{"compound": "Si-terminated CoSi2(111) slab with Mo substituted at one Si site 6.1 Å below the surface", "method": "RPBE on rescaled rev-vdW-DF2 geometries", "remark": "the same calculation in rev-vdW-DF2 missed its lab check on pure metals; the thin clean slab is slightly more stable with its upper planes slid", "substitution energy (Mo taken from solid Mo, Si returned to solid Si) [eV]": 0.49}
{"compound": "Sb in place of one Pd atom in the top plane of the Pd(100) surface", "method": "rev-vdW-DF2", "remark": "this method missed its lab check on pure metals", "substitution energy (Sb taken from gaseous SbH3 minus 3/2 H2, Pd returned to solid Pd) [eV]": -4.08, "segregation energy (from the like site 3.9 Å deep, negative if this site is favored) [eV]": -0.61}